When one Ar atom in amorphous Si28B24N54C8H10 cell representing SiBCN with 8 at.% H (at one cell's bottleneck, in a ring of 4 Si, 4 B, 2 C and 6 N atoms, centred 1.71 Å from the nearest atom of the undisturbed glass, closest contact Ar to H 2.22 Å) is calculated with r2SCAN+rVV10 (remark: not checked against measurements; the glass is a bond-switching model), the activation energy for permeation, from the gas phase to the top of the easiest path through the glass is 1.41 eV, the overall diffusion barrier along the optimal minimum-energy path (MEP) through the glass, referenced to the lowest-energy site is 1.71 eV and the zero-point energy correction to the permeation barrier is 0.02 eV. When an ordered monolayer of the phosphonic acid C4H11O3P (R-PO(OH)2 → RPO3H* + ½ H2, R = butyl) on pristine (110) facet of Ta is calculated with rev-vdW-DF2 (remark: not checked against measurements; a small difference, which magnifies errors; at one density or more, a proton has passed between the heads, so the equation gives their average form), the ΔE_rxn per additional molecule for a coverage change from 4.35 to 5.21 nm⁻² (exothermic if negative) is -2.0 eV. When a vacancy of Ge in zinc-blende SiGe [F-43m] (an ordered alloy, charge -3, spin 1/2, about C2v symmetry, nucleus: Si with 3 Ge at 2.44 to 2.46 Å, 3.1 Å from the atom with the most spin, mean of 2 alike) is calculated with r2SCAN on HSE06 geometries (remark: a lower, rearranged state exists; the state is in doubt), the N↑ − N↓ in the atom's Voronoi cell is 0.009 electrons. We ran PBEsol on In1 Lu1 Pd1 [P-62m] (remark: not checked against measurements) and found that its squared Drude plasma frequency (ħω_p)² along a is 10.0 eV² and its c-axis Drude plasma energy squared is 28.1 eV². We ran PBEsol (partly with r2SCAN force constants) + T-matrix and Boltzmann transport on Si on Ga's site in zinc-blende GaSb [F-43m] (charge +1, no free-carrier scattering, 1e20 defects/cm³) (remark: the same calculation in r2SCAN missed its lab check on dopants that give free carriers; the host's gap nearly or wholly closes in this functional) and found that its κ_lat at 300 K with the defects modeled as pure mass disorder is 27.4 W/(m K). We ran PBEsol ΔSCF on r2SCAN geometries on As at the O position (As_O) in wurtzite zinc monoxide [P6_3mc] (charge -1, atom: As with 4 Zn at 2.28 to 2.29 Å, part of the defect) (remark: such values missed their lab check) and found that its As 3d binding energy minus that of arsenic substituting for zinc in charge state +3 is -6.91 eV. We ran r²SCAN on an In atom (bonded to 6 O; to 5 O without the defect; 4.00 Å from the defect) at an O vacancy holding two H (charge 0; as two H on metals; the missing O was bonded to 3 In; nearest metals In at 2.0 Å, In at 2.2 Å, In at 2.3 Å, Ga at 3.0 Å and Zn at 3.1 Å) in amorphous In-Ga-Zn oxide (In:Ga:Zn = 4:2:3) (remark: not checked against measurements; a learned potential made the glass; with the core hole its sign may differ) and found that its In 1s binding energy shift in the initial-state approximation, relative to the In mean in the pristine film is 0.23 eV and its initial-state In 1s core-level binding energy shift relative to the same atom in the defect-free structure is -0.03 eV. When cyclo[C(CHCH)CHCHCHCHCH] adsorbed on Ru(0001) is calculated with RPBE//rev-vdW-DF2 (remark: the same calculation in rev-vdW-DF2 missed its lab check), the ΔE_form (ref. CH4(g) and H2(g)) is 8.80 eV. When the gas-phase dissociative ionization e⁻ + Mo(O)Me → MoO⁺ + CH3 + 2 e⁻ is calculated with B2GP-PLYP-D3(BJ)//ωB97X-D3(BJ) (remark: not checked against measurements; a ground state's spin is unsure), the thermochemical threshold E_th(0 K) is 10.27 eV. When an ordered monolayer of the thiol C18H38S (R-SH → RS* + ½ H2, R = octadecyl) on pristine (100) facet of Cu (4.51 molecules per nm², 2 per cell) is calculated with rev-vdW-DF2 (remark: not checked against measurements; without the metal adatoms that real thiolates bind), the reaction energy per molecule relative to the uncoated surface and gas-phase molecules (negative = favorable) is -2.89 eV and the monolayer formation energy per unit area from the uncoated surface and the gas (negative if favourable) is -13.0 eV/nm². When Bi7 Cu4 S12 [C2/m] (r2SCAN structure, axes b < c < a) is calculated with PBEsol, the resistivity times electron mean free path (same λ for all states, from the directional mean of the conductivity) is 72.9 ×10⁻¹⁶ Ω m². When an O atom (bonded to 2 In, 1 Ga and 1 Zn; 2.72 Å from the defect) at interstitial H (charge +1; as a hydroxyl; nearest metals Zn at 2.5 Å, In at 2.6 Å, In at 2.7 Å, In at 2.9 Å and In at 3.2 Å) in amorphous In-Ga-Zn oxide (In:Ga:Zn = 2:1:1) is calculated with LAK on r2SCAN geometries (remark: such values missed their lab check; a learned potential made the glass), the C_Q (e²qQ/h) of ¹⁷O is -2.25 MHz. When an O atom (bonded to 4 In; 3.01 Å from the defect) at an O vacancy (charge +2; the missing O was bonded to 3 In and 1 Zn; nearest metals In at 2.4 Å, In at 2.4 Å, In at 2.5 Å, Zn at 2.5 Å and Zn at 3.2 Å) in amorphous multicomponent oxide with In, Ga and Zn cations in a mole ratio of 4:1:1 is calculated with LAK on r2SCAN geometries (remark: such values missed their lab check; a learned potential made the glass), the C_Q (e²qQ/h) of ¹⁷O is 0.74 MHz. We ran B2GP-PLYP-D3(BJ)//ωB97X-D3(BJ) on gaseous RuEt⁻ (triplet, anion of: ethylruthenium) and found that its quintet–triplet electronic energy gap (E_Q − E_T) is 0.28 eV. When an intermediate of the gas-phase ligand exchange InCp + AlH3 → InH + AlH2Cp (singlet, with both the old and the new bonds) is calculated with ωB97X-D3(BJ), the molar entropy at 298 K and 1 bar referenced to the isolated reactants is -134.5 J/(mol K), the In–Al bond length (additional bond between the reactants) is 2.86 Å, the Mayer bond order of the additional In–Al bond between the two reactants is 0.28, the In–H bond length (additional bond between the reactants) is 2.25 Å, the Mayer bond order of the additional In–H bond between the two reactants is 0.24 and the Hirshfeld charge of the first reactant fragment is 0.16 e. We ran r2SCAN+rVV10//rev-vdW-DF2 on solid Ru(C5Me5)(C5H7N2) (C5H7N2 has SMILES Cc1cc(C)[n-]n1) (molecular crystal, space group P212121, 4 formula units per primitive cell) (remark: the same calculation in rev-vdW-DF2 missed its lab check on differences between like compounds; melting and decomposition are ignored; a very soft mode may overstate the entropy and pressure) and found that its log10 vapour pressure (Pa) at 25 °C is -4.0, its log10 vapour pressure (Pa) at 75 °C is -1.0, its log10 vapour pressure (Pa) at 125 °C is 1.3, its log10 vapour pressure (Pa) at 175 °C is 3.0 and its sublimation temperature at 1 Torr vapor pressure is 422 K. We ran PBEsol ΔSCF on r2SCAN+rVV10 geometries on an O atom (bonded to V) of gaseous triisopropoxooxovanadium (VO(OiPr)3) (isolated molecule) (remark: its lab check passed, but lacked some of these elements) and found that its O 1s BE (vs. E_vac, one-point calibration to experiment) is 536.56 eV and its XPS chemical shift of O 1s vs. O bonded to 2 H in H2O(g) is -3.34 eV. We ran r²SCAN on the N–vacancy complex (N_O–V_Ga) in β-gallium sesquioxide [C2/m] (charge +3, at a 4-fold site of Ga and a 3-fold site of O, C1 but nearly Cs symmetry) (remark: the defect's name may not fit its relaxed structure) and found that its interatomic distance d_N–O from the defect N, averaged over 3 adjacent O atoms is 1.339 Å and its net μ_spin is 1 μB. We ran r2SCAN with half a core hole on an O atom (neighbours Ga at 1.87 Å (which has 4 O), Ga at 1.93 Å (4 O), Ga at 1.93 Å (4 O)) in non-crystalline InGaZnO4 (defect-free, quenched sample 3, 1 eV broadening, energy scale calibrated to ZnO's measured peak) (remark: such values missed their lab check; a learned potential made the glass) and found that its O K-edge absorption onset at a cross section of 0.25 Mb is 533.05 eV, its O K-edge XAS centroid (528–548 eV) is 539.14 eV, its oxygen K-edge absorption peak energy (1st of 3 peaks) is 535.5 eV, its O K-edge absorption peak energy (2nd of 3 peaks) is 540.7 eV and its O K-edge XANES peak position (peak 3 of 3) is 544.9 eV. When the WCl5 + SiH(NH2)3 → WHCl4 + SiCl(NH2)3 transition state (gas phase) (doublet path; second reactant: a molecular model of a hydride on nitride; surface modeled: silicon nitride) is calculated with ωB97X-D3(BJ) (remark: another of the model's groups binds in the highest saddle, which may lie too low), the W-Cl distance (breaking bond) is 2.51 Å, the MBO of the breaking W–Cl bond is 0.60, the Si-H distance (breaking bond) is 1.63 Å, the MBO of the breaking Si–H bond is 0.47, the W-H distance (forming bond) is 1.82 Å and the forming-bond W-H Mayer BO is 0.44. When the reaction aniline → NHPh* + H* (by N-H scission, opening one of the surface's Si-Si bonds) on silicon (100) surface, 2×1 dimer reconstruction, with one chlorine atom on each dimer atom (1.18 nm² cell, gas at 10 Pa) is calculated with transition-state theory on HSE06-D3(BJ)//r2SCAN+rVV10 (remark: r2SCAN+rVV10 missed its lab check on sticking probabilities; the product can fall back, so it assumes a further step that takes 1 s; with estimated vibrations), the log10 of the site-normalized net reaction rate in s⁻¹ at 150 °C, with competing channels neglected is -15.5, the log10 of the site-normalized net reaction rate in s⁻¹ at 250 °C, with competing channels neglected is -15.2, the log10 of the site-normalized net reaction rate in s⁻¹ at 350 °C, with competing channels neglected is -15.1 and the log10 of the site-normalized net reaction rate in s⁻¹ at 450 °C, with competing channels neglected is -14.9. We ran HSE06 on interstitial Cu in α-Al2O3 [R-3c] (charge +2, spin 1/2, about Ci symmetry, nucleus: Al with 6 O at 1.81 to 2.07 Å, 2.83 Å from the atom with the most spin, mean of 2 alike) (remark: the isotropic part lacks core polarization) and found that its isotropic hyperfine parameter a for ²⁷Al is -2.21 MHz and its ²⁷Al anisotropic hyperfine constant b (A∥ = a + 2b) is 0.69 MHz. When [Mg(C2H6O7P2)(H2O)4](aq) (octahedral, singlet, ligand bound by 2 phosphoryl O, protonated at alcohol O and phosphoryl O ×2; ligand, in any protonation state: 1-hydroxyethane-1,1-diphosphonate) is calculated with ωB97M-V/SMD//B3LYP-D4 with 12 explicit outer waters, the combined IAO charge of all outer-sphere H2O molecules is -0.04 e. We ran r²SCAN on the W-terminated WC-type WC(0001) / fcc Ir(111) junction (listed from the bottom up, matched at 12:13 surface cells, strained by up to 1.5%, each crystal's close-packed rows turned from the last one's by 16°) (remark: an idealized interface) and found that its net Bader charge per unit area of the lower WC is 6.5 e/nm² and its electrons lost per unit area by the upper Ir (Bader analysis, negative if gained) is -6.5 e/nm².